compound; space group; system; method; remark; result; expt.
Ag; R-3m; (11-20) surface, 4.3 Å film; r²SCAN; -; surface energy 1.1 J/m²; Ag (Fm-3m): mean surface energy 1.12 J/m² (polycrystal)
hexagonal Rh3Fe3Si2Ge; P-6, hexagonal; -; SevenNet-l3i5 (machine-learned potential); -; volume 14 Å³ per atom; -
rhombohedral TiZrHfS6; R3, rhombohedral; 2D sheet, 1L; r2SCAN+D3(BJ); -; cleavage energy 0.4 J/m²; -
In4Te3S3; P1; -; GGA-PBEsol; -; energy of formation -0.4 eV per atom; -
monoclinic NiCoRu2Si8; C2/m, monoclinic; -; AM05; -; density of states within about 0.4 eV of the Fermi level 0.231 states/eV per atom; -
trigonal Ga3InSe2S2; P3m1, trigonal; P atom occupying a Se lattice site (site 1 of 2), 1 of 8 replaced; GGA-PBE; doubtful: it includes the strain energy of another functional's geometry; substitution energy 1.6 eV; -
triclinic AlGaAs2; P1, triclinic; neutral As on the Ga site (site 3 of 3), relative to the pure elements, supercell of 24 atoms; r²SCAN; doubtful: it includes the strain energy of another functional's geometry; defect formation energy 2.5 eV; -
monoclinic Bi4S4BrCl3; Pm, monoclinic; -; PBE+D3(BJ); -; energy of formation -0.8 eV per atom; -